First-principles data

At the r2SCAN level, Cu at the grain boundary of a Σ13 (510)[001] symmetric tilt bicrystal of bcc Mo (interstitial, 3.95 solute atoms per nm²) shows a shortest Cu-Mo distance of 2.52 Å, a Bader charge of the Cu solute of -0.70 e and an expansion normal to the boundary, relative to the clean one of 0.33 Å.